First-principles data

Within PBE, a (100)-oriented surface of SSeSn2 [Pmn21] (6.2-Å-thick slab) is found to have a surface energy of 0.4 J/m2.
Within r2SCAN, InCu3O2 [R-3m] is found to have a volume of 16 Å³/atom.
Within PBEsol, a (100)-oriented surface of Co2HfSi2 [I4/mmm] (7.4-Å-thick slab) is found to have a surface energy of 2.9 J/m2.
A (100)-oriented surface of PdPtSn8 [C222] (9.6-Å-thick slab) was studied in r2SCAN, where its calculated band gap equals 0.0 eV.
Within PBEsol, Al2EuGaPt [Fmm2] is found to have a volume of 19 Å³/atom.
Al2GaInTe4 [I222] was studied in r2SCAN, where its highest zone-centre vibration of the computed cell equals 315.6 cm⁻¹.
Within WC, a (0001)-oriented surface of hexagonal Gd2O3 [P-3m1] (6.0-Å-thick slab) is found to have a largest spin moment on one atom of 6.887 μB.
The point defect Sb_Sn (site 2 of 2) in Bi2Se7Sn4 [C2/m] (12.5% Sb doping) was studied in PBE, where its density of states within about 0.4 eV of the Fermi level equals 0.174 states/eV per atom.